DFT results

ferroelectric LiNbO3 (R3c), Ru on Li's site; r2SCAN with HSE06 band edges (remark: the carriers may be the host's own; a charge may not be stable; a further charge may be stable); max. stable charge state q 7 e
α-trisilicon tetranitride, aluminum interstitial; r2SCAN with HSE06 band edges (remark: a lower state may be missing); max. stable charge state q 3 e; q_min (lowest stable charge state) -3 e
2H-tungsten(IV) selenide (#194), aluminum replacing tungsten; r2SCAN+rVV10 with HSE06 band edges (remark: this method missed its lab check); max. stable charge state q 0.00 e
C (Fd-3m), interstitial Si; DD-RSH-CAM (remark: a lower state may be missing; a charge may not be stable; this method missed its lab check); max. stable charge state q 2 e; q_min (lowest stable charge state) -2 e